Calculated properties

DD-RSH-CAM gives Se$_{\mathrm{As}}$ in orthorhombic Ca$_{5}$Ga$_{2}$As$_{6}$ (Pbam, no. 55) (Wyck. 4h, x/a = 0.16, y/b = 0.1, z/c = 0.5) (remark: further charges may be stable) a (+1/−1) charge transition level above the VBM of 0.66 eV and a (+1/−1) charge transition level below the CBM of 0.09 eV.
PBE0 gives the F$_{\mathrm{i}}$–Nb$_{\mathrm{Zr}}$ complex in monoclinic ZrO$_{2}$ (remark: Nb_Zr–F_i(+2) can rearrange into a lower defect; Nb_Zr–F_i(+2) is lower with its parts further apart; Nb_Zr–F_i can rearrange into a lower defect; the host may rearrange around Nb_Zr–F_i(+2)) a (+2/+1) charge transition level above the VBM of 0.76 eV.